DFT results

We ran HSE06 on Rb₂MnCl₆ in Fm3̄m (uudd state) and found that its largest atomic spin magnetic moment is 3.251 μ_B.